Computed values

At the rev-vdW-DF2 level, the decomposition of surface-bound CH₃C(CH₃)C(CH₃)CH₃ to surface-bound CH₃C(CH₂)C(CH₃)CH₃ and hydrogen adatom on Ru(101̄5) shows a C-H distance in the transition state (breaking bond) of 1.40 Å, a magnitude of the transition state's imaginary frequency (rigid slab) of 684 cm-1, a net Bader charge on the adsorbate in the transition state of -0.22 e and a zero-point correction to the forward barrier of -0.09 eV. According to rev-vdW-DF2, the reaction CH3CH2OH* → CH3CHOH* + H* on Mo(110) precovered with 10.7 F per nm² (1.12 nm² cell) (remark: the layer has a lower arrangement that the search missed; the barrier may be too high, as the path starts above the reactants' lowest state; the layer rearranges into a higher form than its reference, and a lower one may exist) has a C-H distance in the transition state (breaking bond) of 1.59 Å, a magnitude of the transition state's imaginary frequency (rigid slab) of 889 cm-1, a net Bader charge on the adsorbate in the transition state of -0.26 e and a zero-point correction to the forward barrier of -0.20 eV. According to rev-vdW-DF2, the reaction CHC* → C2* + H* on Co/Si-terminated CoSi2(110) has a C-H distance in the transition state (breaking bond) of 1.61 Å, a magnitude of the transition state's imaginary frequency (rigid slab) of 847 cm-1, a net Bader charge on the adsorbate in the transition state of -1.58 e and a zero-point correction to the forward barrier of -0.15 eV. At the rev-vdW-DF2 level, the reaction C2H6* → C2H5* + H* on Ni(111) shows a C-H distance in the transition state (breaking bond) of 1.59 Å, a magnitude of the transition state's imaginary frequency (rigid slab) of 881 cm-1, a net Bader charge on the adsorbate in the transition state of -0.11 e and a zero-point correction to the forward barrier of -0.15 eV.